{"compound": "Tl2BiAsTe4", "space_group": "P2/m", "system": "Si substituting for As, 1 in 4", "method": "r²SCAN", "length of lattice vector a [Å]": 7.639, "length of lattice vector b [Å]": 4.388, "length of lattice vector c [Å]": 8.317, "average nearest-neighbor distance at the 6-coordinate dopant site [Å]": 2.903, "relative change in volume per atom [%]": -0.851}
{"compound": "potassium manganese telluride K6MnTe4", "space_group": "P6_3mc, hexagonal", "method": "TASK", "maximum spin magnetic moment on a single atom [Bohr magnetons]": 4.522}
{"compound": "CsC2O2", "space_group": "C2/m, monoclinic", "method": "LDA", "calculated largest E_g near the Fermi energy [eV]": 2.593, "calculated occupied-unoccupied gap [eV]": 2.593}
{"compound": "(001)-oriented intermetallic TaW2Mo8 surface", "space_group": "C2/m, monoclinic", "system": "thickness t = 17.8 Å", "method": "EAM (force field)", "E_surf [J m⁻²]": 2.9}